First-principles data

| crystal | symmetry | functional | remark | magnetization M [μ_B/atom] |
|---|---|---|---|---|
| monoclinic Al(AsF₆)F₂ | C2/m, #12 | r2SCAN | - | 0.00 |
| monoclinic TiNi₂Si₂Bi | Pm, #6 | r2SCAN | the magnetic order is undecided | 0.01 |
| tetragonal Zn₂O | I4̄m2, #119 | r2SCAN | - | 0.00 |
| ScAg3GaBi3 | Cm | r2SCAN+rVV10 | - | 0.00 |